- alpha-quartz SiO2, complex formed by Si-site Sn and H at an interstitial site, charge 0, spin 1/2, about C1 symmetry, nucleus: O with 2 Si at 1.62 Å, 3.4 Å from the atom with the most spin: r2SCAN on HSE06 geometries ¹⁷O C_Q -5.09 MHz, integrated spin magnetization in the atom's Voronoi volume 0.019 electrons
- baddeleyite-type HfO2, complex formed by Hf-site Ti and an O-site vacancy, charge +1, spin 1/2, on the O site with 3 Hf at a mean 2.08 Å, about C1 symmetry, nucleus: O with 1 Ti at 2.02 Å and 3 Hf at 2.14 to 2.23 Å, 2.02 Å from the atom with the most spin: r2SCAN on HSE06 geometries ¹⁷O C_Q -0.78 MHz, integrated spin magnetization in the atom's Voronoi volume 0.017 electrons
- corundum (Al2O3), complex formed by Al-site C and an Al-site vacancy, charge +2, spin 2, about C1 symmetry, nucleus: O with 4 Al at 1.86 to 2.06 Å, 2.41 Å from the atom with the most spin: r2SCAN on HSE06 geometries (remark: the ground state is unsure) ¹⁷O C_Q -1.34 MHz, integrated spin magnetization in the atom's Voronoi volume 0.182 electrons
- ZnGaInO4 (P2/m), Ga-site Tc, Ga and Zn ordered in rows, charge +2, spin 1, about Cs symmetry, nucleus: O with 1 Tc at 1.94 Å and 3 In at 2.25 to 2.31 Å, 1.94 Å from the atom with the most spin: r2SCAN on HSE06 geometries ¹⁷O C_Q -2.32 MHz, integrated spin magnetization in the atom's Voronoi volume 0.112 electrons